Computed values

1. ZrGaGe6 (Pmma): r²SCAN theoretical bandgap 0.00 eV
2. orthorhombic Mn4 P4 Rb2 Sr1 (Amm2, no. 38): r²SCAN+rVV10 theoretical bandgap 0.25 eV
3. Al2ZrO5 (P-1): r²SCAN theoretical bandgap 4.11 eV
4. monoclinic Cr1 Li4 N10 Si5 (Cm, no. 8): HSE theoretical bandgap 2.50 eV
5. trigonal B3 Br2 N3 Sb2 Te2 (P321, no. 150): HSE theoretical bandgap 1.15 eV
6. tetragonal B1 Na1 O2 (I-42d, no. 122): HSE theoretical bandgap 8.18 eV
7. orthorhombic Ba3 P4 Sc2 (Pnna, no. 52): r²SCAN theoretical bandgap 1.53 eV
8. monoclinic I1 Sb1 (C2/m, no. 12), non-spin-polarized: r²SCAN+rVV10 theoretical bandgap 1.17 eV
9. Rb3SeS2 (Immm): HSE theoretical bandgap 2.29 eV
10. rhombohedral Ga1 S5 Sc1 Zn2 (R3m, no. 160): HSE theoretical bandgap 0.61 eV
11. RaMnFe4O8 (P31c): r²SCAN+U theoretical bandgap 2.00 eV
12. orthorhombic Ir1 Lu1 O4 (Pnnm, no. 58): HSE theoretical bandgap 1.98 eV
13. MnOs2B (R3m): r²SCAN theoretical bandgap 0.00 eV
14. orthorhombic La1 Nb1 O1 (Pmmn, no. 59): r²SCAN theoretical bandgap 0.00 eV
15. pyrite-type PtP2: an optimally tuned hybrid with spin-orbit coupling theoretical bandgap 1.52 eV
16. rhombohedral Al1 Bi1 Mn2 Te4 Zn2 (R3m, no. 160): HSE theoretical bandgap 1.40 eV